- perovskite zinc metagermanate [#62], Si atom occupying a Zn lattice site, on 1 of 8 sublattice sites: GGA-PBEsol (remark: doubtful: the moment doesn't fit the electron count, so bands are partly filled on this k-mesh) net spin magnetization integrated over the cell 0.667 μ_B, highest spin moment of any atom 0.167 μ_B
- Sn2GeSi3N8 [#8], C atom occupying a N lattice site (site 1 of 6), on 1 of 16 sublattice sites: r2SCAN+rVV10 net spin magnetization integrated over the cell 1 μ_B, highest spin moment of any atom 0.295 μ_B
- rock-salt CaO [Fm-3m], Sc substituting for Ca, 1 in 16: r²SCAN (remark: doubtful: the moment doesn't fit the electron count, so bands are partly filled on this k-mesh) net spin magnetization integrated over the cell 0.778 μ_B, highest spin moment of any atom 0.148 μ_B
- stannite copper zinc germanium sulfide [#121], Cd atom occupying a Ge lattice site, on 1 of 4 sublattice sites: GGA-PBEsol (remark: doubtful: the moment doesn't fit the electron count, so bands are partly filled on this k-mesh) net spin magnetization integrated over the cell 0.527 μ_B, highest spin moment of any atom 0.033 μ_B
- K3Nb2BiO9 [P-3m1], neutral K vacancy (site 1 of 2), 30-atom cell: r²SCAN net spin magnetization integrated over the cell 0.992 μ_B, highest spin moment of any atom 0.098 μ_B
- sodium ferrite [#7], Mn atom occupying a Fe lattice site, on 1 of 8 sublattice sites: optB88-vdW net spin magnetization integrated over the cell 1 μ_B, highest spin moment of any atom 3.602 μ_B
- Fr2NaFeCl6 [#225], Ti atom occupying a Fe lattice site, on 1 of 4 sublattice sites: GGA-PBEsol net spin magnetization integrated over the cell 14 μ_B, highest spin moment of any atom 3.809 μ_B
- MoOCl3 [C2], neutral Cl vacancy (site 1 of 3), 30-atom cell: HSE net spin magnetization integrated over the cell 7 μ_B
- thallium(I) iodate [#160], neutral I monovacancy, 45-atom simulation cell: TASK net spin magnetization integrated over the cell 0.997 μ_B, highest spin moment of any atom 0.333 μ_B
- In7NP6 [#44], neutral In monovacancy (site 4 of 4), 28-atom simulation cell: r2SCAN+D3(BJ) (remark: doubtful: the moment doesn't fit the electron count, so bands are partly filled on this k-mesh) net spin magnetization integrated over the cell 1.111 μ_B, highest spin moment of any atom 0.516 μ_B
- D03 Fe3Ga, Hg atom occupying a Ga lattice site, 12.5% Hg doping: r²SCAN net spin magnetization integrated over the cell 62.3 μ_B, highest spin moment of any atom 2.770 μ_B
- Rb2PdF3Cl [#38], neutral Rb monovacancy, 28-atom simulation cell: r²SCAN net spin magnetization integrated over the cell 1 μ_B, highest spin moment of any atom 0.176 μ_B
- Ba2La2NiTe2O12 [#148], neutral La antisite on the Te site, 38-atom simulation cell: r²SCAN net spin magnetization integrated over the cell 1 μ_B, highest spin moment of any atom 1.687 μ_B
- LiNbTe2 [P63/mmc], Ti substituting for Nb, 1 in 8: GGA-PBEsol (remark: doubtful) net spin magnetization integrated over the cell 0.178 μ_B, highest spin moment of any atom 0.046 μ_B
- benitoite-type BaSi4O9, Rh atom occupying a Si lattice site (4-fold site), on 1 of 8 sublattice sites: GGA-PBEsol net spin magnetization integrated over the cell 1 μ_B, highest spin moment of any atom 0.434 μ_B
- silver dicyanamide [#62], Mo atom occupying an Ag lattice site, on 1 of 8 sublattice sites: r²SCAN net spin magnetization integrated over the cell 5 μ_B
- Na3PoF [#221], neutral F monovacancy, 40-atom simulation cell: optB86b-vdW (remark: doubtful: the moment doesn't fit the electron count, so bands are partly filled on this k-mesh) net spin magnetization integrated over the cell 0.749 μ_B, highest spin moment of any atom 0.012 μ_B
- Mg4Zn4S7Se [#156], neutral Zn monovacancy (site 3 of 4), 48-atom simulation cell: r2SCAN+D3(BJ)-ATM net spin magnetization integrated over the cell 1.981 μ_B, highest spin moment of any atom 0.332 μ_B
- D022 niobium trialuminide [#139], Co atom occupying an Al lattice site (site 2 of 2), on 1 of 27 sublattice sites: HSE (remark: doubtful) net spin magnetization integrated over the cell 2.647 μ_B
- RuRhCoAl [#156], neutral Al antisite on the Rh site, 36-atom simulation cell: HSE (remark: doubtful) net spin magnetization integrated over the cell 27.25 μ_B
- ferric titanate [#15], Ni atom occupying a Fe lattice site, on 1 of 8 sublattice sites: optB88-vdW net spin magnetization integrated over the cell 2 μ_B, highest spin moment of any atom 3.711 μ_B
- Na5CuO2Te [#123], Sb atom occupying a Te lattice site, on 1 of 4 sublattice sites: r²SCAN net spin magnetization integrated over the cell 1 μ_B, highest spin moment of any atom 0.436 μ_B
- TlCuMnSe2 [#119], neutral Cu monovacancy, 25-atom simulation cell: GGA-PBEsol (remark: not the ground state) net spin magnetization integrated over the cell 24 μ_B, highest spin moment of any atom 4.027 μ_B
- BaP3 [#12], Sn atom occupying a P lattice site (3-fold site), on 1 of 24 sublattice sites: r2SCAN+rVV10 (remark: doubtful: the moment doesn't fit the electron count, so bands are partly filled on this k-mesh) net spin magnetization integrated over the cell 0.778 μ_B, highest spin moment of any atom 0.064 μ_B